Simulation summary

trigonal SnBi4S7 (P-3m1), uniaxial [11-20] strain of +1.2%; HSE06 hybrid DFT; calculated E_g 1.0 eV
rhombohedral Ca3SiO5 (R3m); r2SCAN meta-GGA (remark: without LO-TO splitting); ω_max(Γ) 972 cm^-1
orthorhombic CdHg3ZnSe5 (Imm2), P = 2 GPa; PET-OMAD-S (machine-learned potential); volume 26 Å^3/atom
monoclinic scandium(III) sulfide (C2/m); MACE-MPA-0+D3(BJ) (machine-learned potential) (remark: without LO-TO splitting); ω_max(Γ) 377 cm^-1
rhombohedral Hg2Zn4S5Se (R3m), -1% equibiaxial strain in (0001); r2SCAN meta-GGA (remark: without LO-TO splitting); ω_max(Γ) 339 cm^-1
tetragonal ordered Mg0.8Hg0.2O (I4/m); DFT (PBEsol); conduction-band effective mass 0.28 m₀
hexagonal Ti2PtCuIn2 (P-6m2); DFT (PBEsol); K_0 140 GPa
KZrF5 (Immm), -1% biaxial strain in the (001) plane; DFT (PBEsol) (remark: without LO-TO splitting); ω_max(Γ) 592 cm^-1
hexagonal ScCu3 (P6_3/mmc); r2SCAN meta-GGA; ρ 6.905 g/cm3; mean nearest-neighbor separation 2.575 Å; lattice parameter a 5.540 Å; unit-cell parameter c 4.263 Å; average distance from the Cu site to its 12 nearest neighbors 2.705 Å
TaZn (P4/mmm); r2SCAN meta-GGA (remark: doubtful); c-axis Drude plasma frequency 3.756 eV
cubic FrRbTiCl6 (F-43m), keeping the FrCsTiCl6 lattice; r2SCAN meta-GGA; static dielectric constant ε_0 8
CsRbSn2O3 (R-3m), -1.6% biaxial strain in the (10-10) plane; HSE06 hybrid DFT (remark: without LO-TO splitting); ω_max(Γ) 705 cm^-1
Li2AlF5 (P4/mmm); DFT-LDA; volume 11 Å^3/atom
Sn2HfSiO8 (Cmmm); PET-MAD-S 1.6+D3(BJ) (machine-learned potential); Hill-averaged shear modulus G_H 122.2 GPa; Hill-averaged Young's modulus 312.1 GPa; Poisson's ratio ν_H in the Hill approximation 0.277; longitudinal wave velocity of the polycrystalline aggregate 7.400 km s⁻¹; S-wave velocity of the polycrystalline material 4.112 km s⁻¹; θ_D from the mean sound velocity 614.0 K
tetragonal Mg3CuZn2 (P4/mmm); DFT (PBEsol); K_0 61 GPa
Hf3Zr5Al4 (Cm); r²SCAN+D3(BJ); calculated E_g 0.0 eV